Computed values

Formula, Symmetry, Case, Theory, Remark, Result
dissociation of adsorbed Al(CH3)Cl2 into adsorbed Al(CH3)Cl and Cl on Cu(111), -, -, rev-vdW-DF2, this method puts whole depositions too far uphill, reaction energy at infinite separation of the adsorbed species 0.21 eV
diffusion of the Si vacancy along the coherent interface of C54 TiSi2(001) with O-terminated α-quartz SiO2(0001), -, "1:1 surface cell match, 0.1° rotation, SiO2 strained by -2.9% and -3.4%, a < b < c setting", DFT (PBEsol), the same calculation in r2SCAN missed its lab check; an idealized interface, "ΔE_seg (reference: same defect in bulk TiSi2, negative = segregation favored) -2.61 eV"
low-density amorphous InGaZnO4 (4.75 g/cm³), -, "O atom (bonded to 1 In, 1 Ga and 2 Zn; 3.10 Å from the defect) at an O vacancy holding one H (charge +1; as H on metal; the missing O was bonded to 3 In; nearest metals In at 1.9 Å, In at 2.1 Å, In at 2.1 Å, Zn at 3.2 Å and Zn at 3.4 Å)", r2SCAN meta-GGA, "not checked against measurements; a learned potential made the glass; without the cell's charged background, about 0.2 eV higher per unit of positive charge; with the core hole its sign may differ", "ΔE_B(O 1s, initial state) with respect to the pristine-film O average 0.74 eV; defect-induced initial-state shift in the O 1s binding energy of the same atom 0.29 eV"
Cu on Zr's site in amorphous Zr61Ni39, -, mean over sites, RPBE on r²SCAN geometries, not checked against measurements; a learned potential made the glass; only 2 sites gave a value, E_f of the substitutional defect relative to bulk Cu and bulk Zr 0.65 eV
the aqueous cleavage of the Si-O bond of Si(OSiH3)3-OSiH3 (a cluster model of SiO2) by HF with H3O⁺, -, "3 further explicit waters, etchant at 1 mol/L, its parts already together, associative path", ωB97M-V/SMD//B3LYP-D4, this method missed its lab check, gas-phase electronic contribution to ΔG‡ at 25 °C -1.9 kJ/mol; implicit-solvent correction to the activation free energy at 25 °C -5.8 kJ/mol; zero-point correction to the Gibbs free energy barrier at 25 °C 14.2 kJ/mol; thermal contribution to the activation enthalpy (excluding zero-point energy) at 25 °C -3.9 kJ/mol; activation entropy term −TΔS‡ at 25 °C 71.4 kJ/mol
CH2 adsorbed on Ru(10-15), -, -, r²SCAN+rVV10//rev-vdW-DF2, the same calculation in rev-vdW-DF2 missed its lab check, formation energy with CH4(g) and H2(g) as reference states 0.31 eV
Mo(CO)6(ads) on surface-fluorinated monoclinic-phase HfO2(-111) with 18.3 F per 100 Å², -, "not dissociated, surface concentration 0.76E14 cm-2", r²SCAN+rVV10, "the surface is metastable, as it has a lower form; a bond of the surface opens", "total Bader charge summed over the adsorbate atoms, net of nuclear charge 0.06 e; adsorption-induced vacuum level shift -0.54 eV"
4H-silicon carbide, -, "Cr replacing Si, 4H polytype, charge 0, spin 1, on the quasi-cubic site of Si, about C3v symmetry, nucleus: C with 3 Si at 1.87 to 1.88 Å and 1 Cr at 1.94 Å, 1.94 Å from the atom with the most spin, mean of 3 alike", HSE06 hybrid DFT, -, A(¹³C) principal value (smallest in magnitude) -20.3 MHz; middle principal component of the carbon-13 HFC tensor (ordered by magnitude) -20.7 MHz; principal ¹³C hyperfine coupling constant of largest magnitude -25.5 MHz; core spin-polarisation contribution to the ¹³C Fermi contact term 5.07 MHz
WC (tungsten carbide), P-6m2, "interstitial H diffusion, without tunneling correction, fastest diffusion direction [001]", r²SCAN+rVV10 + harmonic transition-state theory on rescaled r²SCAN geometries and vibrations, not checked against measurements, log10 of the diffusion coefficient in m²/s at 100 °C -13.8; log10 of the diffusion coefficient in m²/s at 400 °C -10.0; log10 of the diffusion coefficient in m²/s at 800 °C -8.2; activation energy for diffusion from the Arrhenius slope at 400 °C 0.64 eV; base-10 logarithm of the Arrhenius prefactor for diffusion in m²/s at 400 °C -5.3
amorphous Al2O3 with 7.2 OH per nm², -, "reaction O-H* + HfI4 → O-HfI3* + HI, 1.11 nm² cell", HSE06-D3(BJ)//r²SCAN+rVV10, r2SCAN+rVV10 missed its lab check on barriers; a higher saddle may lie on the way; a lower path may exist; one patch of a glass that a learned potential made; other bonds change too; the slab has a lower form, E_TS relative to the separated reactants -1.80 eV
cyclo[CCH(O)CH2CH2CCHCH2CH2] surface species on rhodium (211), -, -, rev-vdW-DF2, -, q_Bader(ads) -0.80 e; work function change upon adsorption at one adsorbate per 1.07 nm² -0.82 eV; highest adsorbate normal-mode frequency (harmonic approximation) 2965 cm^-1
α-cristobalite SiO2(101) with 4.9 single silanols per nm², -, "reaction Y-O-H* + Hf(NMe2)4 → Y-O-Hf(NMe2)3* + HNMe2 (next cycle's ligand exchange; following O-H* + YCp3 → O-Y(C5H5)2* + CpH and then O-Y(C5H5)2* + H2O → O-Y(C5H5)(OH)* + CpH and then O-Y(C5H5)(OH)* + H2O → O-Y(OH)2* + CpH; the grafted Y is bonded to three O and one OH of the surface), 1.63 nm² cell", r²SCAN+rVV10, "not checked against measurements; a surface group had already gained or lost an atom, unlike in the equation; the reference surface relaxed to a lower form; the starting fragment isn't quite the equation's", "adsorption energy before reaction, E(adsorbed) − E(separated) -1.74 eV; reaction energy excluding product desorption (separated reactants to adsorbed products) -2.47 eV"